rock-salt NbC (Fm-3m, cubic), +0.75% axial strain in the [111] direction by PET-MAD-S 1.6 (machine-learned potential) → strain energy 0.296 meV atom⁻¹, tension-positive uniaxial stress 1.226 GPa